the Si–Si oxidation reaction between the HO2⁻ anion and the Si(OH)3–SiH2F molecular cluster model of silicon in water (1 M etchant, +3 explicit H2O, multi-step oxidation) was studied in r2SCAN-D4/SMD//B3LYP-D4 (remark: this method missed its lab check), where its Gibbs energy barrier at 25 °C (largest rise from the reactants or any minimum reached first) equals 6.2 kJ/mol and its log10 of the Eyring rate per bond in s⁻¹ (25 °C, 1 mol/L of etchant) equals 11.7.